{"formula": "glassy HfSiZrOxNy (Hf:Si:Zr = 58:30:12, O:N = 57:43)", "xc": "r²SCAN", "remark": "a learned potential made the glass", "static relative permittivity ε_r": 19.2}
{"formula": "glassy Si0.58Zr0.24Al0.18O1.91", "xc": "r²SCAN", "remark": "a learned potential made the glass", "static relative permittivity ε_r": 6.73}
{"formula": "glassy Ta0.64La0.36O2.14", "xc": "r²SCAN", "remark": "a learned potential made the glass", "static relative permittivity ε_r": 20.7}
{"formula": "amorphous Si65Al35 oxynitride with 65% N", "xc": "r²SCAN", "remark": "a learned potential made the glass", "static relative permittivity ε_r": 8.60}
{"formula": "amorphous Si78Y16Ca6 oxynitride with 59% N", "xc": "r²SCAN", "remark": "a learned potential made the glass", "static relative permittivity ε_r": 9.84}
{"formula": "glassy Si0.53Ti0.22Al0.14Zn0.11O1.82", "xc": "r²SCAN", "remark": "a learned potential made the glass", "static relative permittivity ε_r": 7.45}
{"formula": "glassy Ge11Se89", "xc": "r²SCAN", "remark": "a learned potential made the glass", "static relative permittivity ε_r": 7.35}
{"formula": "SiNaTiOx glass (Si:Na:Ti = 81:14:5)", "xc": "r²SCAN", "remark": "a learned potential made the glass", "static relative permittivity ε_r": 4.85}
{"formula": "glassy Al0.64Nb0.19Ti0.17O1.775", "xc": "r²SCAN", "remark": "a learned potential made the glass", "static relative permittivity ε_r": 14.8}
{"formula": "glassy Ta0.59Y0.22La0.19O2.09", "xc": "r²SCAN", "remark": "a learned potential made the glass", "static relative permittivity ε_r": 20.1}
{"formula": "amorphous Al37Nb34Hf29 oxide", "xc": "r²SCAN", "remark": "a learned potential made the glass", "static relative permittivity ε_r": 13.5}
{"formula": "glassy Si0.71Ge0.29O2", "xc": "r²SCAN", "remark": "a learned potential made the glass", "static relative permittivity ε_r": 4.11}
{"formula": "glassy Hf0.48Sc0.23Al0.19La0.1O1.74", "xc": "r²SCAN", "remark": "a learned potential made the glass", "static relative permittivity ε_r": 16.8}
{"formula": "glassy Zr0.33Ta0.31Ti0.31Ge0.05O2.155", "xc": "r²SCAN", "remark": "a learned potential made the glass", "static relative permittivity ε_r": 21.4}
{"formula": "glassy Al0.56Zr0.39Ta0.05O1.745", "xc": "r²SCAN", "remark": "a learned potential made the glass", "static relative permittivity ε_r": 15.5}
{"formula": "glassy As24Ge30Se31Te15", "xc": "r²SCAN", "remark": "a learned potential made the glass", "static relative permittivity ε_r": 16.9}
{"formula": "glassy Zr0.71Al0.29O1.855", "xc": "r²SCAN", "remark": "a learned potential made the glass", "static relative permittivity ε_r": 19.9}
{"formula": "amorphous Si49Ge31Al14La6 oxide", "xc": "r²SCAN", "remark": "a learned potential made the glass", "static relative permittivity ε_r": 6.23}
{"formula": "amorphous In58Zn42 oxide", "xc": "r²SCAN", "remark": "a learned potential made the glass", "static relative permittivity ε_r": 14.8}
{"formula": "amorphous B56H33Si11 at 1.923 g/cm³", "xc": "r²SCAN", "remark": "a learned potential made the glass", "static relative permittivity ε_r": 9.57}
{"formula": "amorphous Ti44Pb15Te41 oxide", "xc": "r²SCAN", "remark": "a learned potential made the glass", "static relative permittivity ε_r": 25.9}
{"formula": "amorphous Ca36Al34Si30 oxynitride with 31% N", "xc": "r²SCAN", "remark": "a learned potential made the glass", "static relative permittivity ε_r": 9.81}
{"formula": "glassy Ge10Sb11Se67Te12", "xc": "r²SCAN", "remark": "a learned potential made the glass", "static relative permittivity ε_r": 14.0}
{"formula": "amorphous Hf72Pb20Ti8 oxide", "xc": "r²SCAN", "remark": "a learned potential made the glass", "static relative permittivity ε_r": 19.5}
{"formula": "amorphous In40Zn26Al23Sn11 oxide", "xc": "r²SCAN", "remark": "a learned potential made the glass", "static relative permittivity ε_r": 12.9}
{"formula": "glassy Al0.79Nb0.21O1.71", "xc": "r²SCAN", "remark": "a learned potential made the glass", "static relative permittivity ε_r": 11.8}
{"formula": "glassy AlSiOxNy (Al:Si = 51:49, O:N = 68:32)", "xc": "r²SCAN", "remark": "a learned potential made the glass", "static relative permittivity ε_r": 8.45}
{"formula": "glassy SiBAlOxNy (Si:B:Al = 70:16:14, O:N = 39:61)", "xc": "r²SCAN", "remark": "a learned potential made the glass", "static relative permittivity ε_r": 6.76}
{"formula": "glassy Sn0.39Zn0.35Hf0.26O1.65", "xc": "r²SCAN", "remark": "a learned potential made the glass", "static relative permittivity ε_r": 15.2}
{"formula": "glassy Hf0.52Sc0.48O1.76", "xc": "r²SCAN", "remark": "a learned potential made the glass", "static relative permittivity ε_r": 20.5}
{"formula": "glassy Hf0.75Zn0.25O1.75", "xc": "r²SCAN", "remark": "a learned potential made the glass", "static relative permittivity ε_r": 18.5}
{"formula": "amorphous Al48Hf31Si16La5 oxide", "xc": "r²SCAN", "remark": "a learned potential made the glass", "static relative permittivity ε_r": 11.7}